Calculated properties

Q: What does rev-vdW-DF2 with spin-orbit coupling give for monolayer PtSe2 on a polar monolayer of α-In2Se3-type Al2Se3 (1×1 on 1×1 cells, the polar layer strained to fit, as the polar layer's dipole switches from away from PtSe2 to toward it) (remark: not checked against measurements)?
A: The change in the mean electrostatic potential at PtSe2's atoms relative to the polar layer's is 1.747 V.